Formula, Space group, Functional, Result
Au4 Ba2 Bi1 Ga3, P-4m2, DFT (r2SCAN), "electrons per atom (filled shells, Ga 4p) 2.4; band centre from the Fermi level (filled shells, Ga 4p) -2.98 eV; electrons per atom (filled shells, Bi 6s) 1.8; band centre from the Fermi level (filled shells, Bi 6s) -11.03 eV; electrons per atom (filled shells, Bi 6p) 3.7; band centre from the Fermi level (filled shells, Bi 6p) -2.96 eV"
Cu1 S3 Y4, Cmmm, DFT (r2SCAN), "electrons per atom (filled shells, Y 4d) 2.2; electrons per atom (filled shells, Cu 3d) 9.7; band centre from the Fermi level (filled shells, Cu 3d) -3.37 eV; electrons per atom (filled shells, S 3p) 4.7; band centre from the Fermi level (filled shells, S 3p) -5.07 eV"
Bi1 Se1 Sn1, R3m, r2SCAN+rVV10, "electrons per atom (filled shells, Sn 5p) 1.9; electrons per atom (filled shells, Se 4p) 4.5; band centre from the Fermi level (filled shells, Se 4p) -3.59 eV"
Ba2 Ge5 Zn3, Ibam, DFT (r2SCAN), "electrons per atom (filled shells, Ba 5p) 6.0; band centre from the Fermi level (filled shells, Ba 5p) -13.89 eV; electrons per atom (filled shells, Zn 3d) 10; band centre from the Fermi level (filled shells, Zn 3d) -7.66 eV; electrons per atom (filled shells, Ge 4s) 1.7; band centre from the Fermi level (filled shells, Ge 4s) -8.42 eV"
Ag6TaNbTe8, P-4m2, r2SCAN+rVV10, "electrons per atom (filled shells, Te 5s) 1.8; band centre from the valence band top (filled shells, Te 5s) -11.22 eV; electrons per atom (filled shells, Te 5p) 4.5; band centre from the valence band top (filled shells, Te 5p) -2.61 eV"
In9 La3 Pd2, Immm, DFT (r2SCAN), "electrons per atom (filled shells, In 5s) 1.0; band centre from the Fermi level (filled shells, In 5s) -6.04 eV; electrons per atom (filled shells, In 5p) 2.1; band centre from the Fermi level (filled shells, In 5p) -2.91 eV"
Au12 Mg1 Pd3, P4/mmm, DFT (r2SCAN), "electrons per atom (filled shells, Pd 4d) 9.5; band centre from the Fermi level (filled shells, Pd 4d) -2.04 eV; electrons per atom (filled shells, Au 5d) 9.8; band centre from the Fermi level (filled shells, Au 5d) -4.28 eV"
Ag1 S2 Sc1, R3m, DFT (r2SCAN), "electrons per atom (filled shells, Ag 4d) 9.8; band centre from the valence band top (filled shells, Ag 4d) -3.21 eV; electrons per atom (filled shells, Sc 3d) 1.6; electrons per atom (filled shells, S 3p) 4.9; band centre from the valence band top (filled shells, S 3p) -2.70 eV"
Al1 Ga1 Pd2 Sr1, P4/nmm, DFT (r2SCAN), "electrons per atom (filled shells, Al 3p) 2.2; band centre from the Fermi level (filled shells, Al 3p) -2.88 eV"
Eu3Ni13B2, P6/mmm, DFT (r2SCAN), "electrons per atom (filled shells, B 2p) 2.6; band centre from the Fermi level (filled shells, B 2p) -4.29 eV"
Au1 Sb2 Sc5, Pbam, DFT (r2SCAN), "electrons per atom (filled shells, Sb 5p) 4.0; band centre from the Fermi level (filled shells, Sb 5p) -3.43 eV"
As3 Mg2 Zn2, C2/m, DFT (r2SCAN), "electrons per atom (filled shells, Zn 3d) 10; band centre from the valence band top (filled shells, Zn 3d) -7.75 eV; electrons per atom (filled shells, As 4s) 1.8; band centre from the valence band top (filled shells, As 4s) -11.29 eV; electrons per atom (filled shells, As 4p) 4.7; band centre from the valence band top (filled shells, As 4p) -3.20 eV"
Mg6 Sc5 Y1, Immm, DFT (r2SCAN), "electrons per atom (filled shells, Y 4d) 2.7; band centre from the Fermi level (filled shells, Y 4d) -1.12 eV; electrons per atom (filled shells, Sc 3d) 2.0; band centre from the Fermi level (filled shells, Sc 3d) -0.90 eV"
Co1 Mg2 Na3 O6, C2/m, r2SCAN+U, "electrons per atom (filled shells, Co 3d) 6.7; band centre from the valence band top (filled shells, Co 3d) -4.50 eV; electrons per atom (filled shells, O 2p) 5.2; band centre from the valence band top (filled shells, O 2p) -1.70 eV"
Al1 Ga4 Pd3 Y2, P-4m2, DFT (r2SCAN), "electrons per atom (filled shells, Y 4d) 1.9; band centre from the Fermi level (filled shells, Y 4d) -2.31 eV; electrons per atom (filled shells, Pd 4d) 9.2; band centre from the Fermi level (filled shells, Pd 4d) -3.63 eV; electrons per atom (filled shells, Ga 4s) 1.1; band centre from the Fermi level (filled shells, Ga 4s) -6.88 eV"
La2NiPtP2, P-6m2, DFT (r2SCAN), "electrons per atom (filled shells, Pt 5d) 8.9; band centre from the Fermi level (filled shells, Pt 5d) -4.02 eV; electrons per atom (filled shells, P 3p) 3.8; band centre from the Fermi level (filled shells, P 3p) -3.64 eV"
Ga2 La5 Pd1, Pbam, DFT (r2SCAN), "electrons per atom (filled shells, Ga 4s) 1.2; band centre from the Fermi level (filled shells, Ga 4s) -5.65 eV; electrons per atom (filled shells, Ga 4p) 2.2; band centre from the Fermi level (filled shells, Ga 4p) -1.06 eV"
Ag1 Ga1 La4, P4/mcc, DFT (r2SCAN), "electrons per atom (filled shells, La 5d) 2.3; band centre from the Fermi level (filled shells, La 5d) -0.93 eV; electrons per atom (filled shells, La 4f) 0.1; band centre from the Fermi level (filled shells, La 4f) -0.65 eV; electrons per atom (filled shells, Ag 4d) 9.8; band centre from the Fermi level (filled shells, Ag 4d) -5.06 eV"
C14H15BrN2O2, C2, r2SCAN+rVV10, "electrons per atom (filled shells, N 2p) 3.4; band centre from the valence band top (filled shells, N 2p) -5.42 eV; electrons per atom (filled shells, Br 4p) 5.0; band centre from the valence band top (filled shells, Br 4p) -2.61 eV"
Al1 Ca1 Rb1 Te3, Cmcm, r2SCAN+rVV10, "electrons per atom (filled shells, Rb 4p) 6.0; band centre from the valence band top (filled shells, Rb 4p) -11.11 eV; electrons per atom (filled shells, Al 3p) 1.9; electrons per atom (filled shells, Te 5s) 1.8; band centre from the valence band top (filled shells, Te 5s) -10.38 eV; electrons per atom (filled shells, Te 5p) 4.9"
Ir1 O6 Ra2 Y1, Fm-3m, DFT (r2SCAN), "electrons per atom (filled shells, Y 4d) 1.4; band centre from the Fermi level (filled shells, Y 4d) -4.09 eV; electrons per atom (filled shells, Ir 5d) 6.4; band centre from the Fermi level (filled shells, Ir 5d) -4.57 eV; electrons per atom (filled shells, O 2p) 5.1; band centre from the Fermi level (filled shells, O 2p) -3.48 eV"
RuSiP3O11, R-3c, DFT (r2SCAN), "electrons per atom (filled shells, Ru 4d) 6.2; band centre from the valence band top (filled shells, Ru 4d) -2.28 eV; electrons per atom (filled shells, Si 3p) 0.8; band centre from the valence band top (filled shells, Si 3p) -8.64 eV; electrons per atom (filled shells, P 3p) 1.0; band centre from the valence band top (filled shells, P 3p) -7.85 eV"
C10H18FN7STe, P-1, r2SCAN+rVV10, "electrons per atom (filled shells, F 2p) 5.7; band centre from the valence band top (filled shells, F 2p) -2.59 eV"
GaPOSe3, P1, DFT (r2SCAN), "electrons per atom (filled shells, Ga 4s) 0.9; band centre from the valence band top (filled shells, Ga 4s) -7.19 eV; electrons per atom (filled shells, Ga 4p) 1.2; band centre from the valence band top (filled shells, Ga 4p) -3.66 eV; electrons per atom (filled shells, P 3p) 1.8; band centre from the valence band top (filled shells, P 3p) -5.25 eV"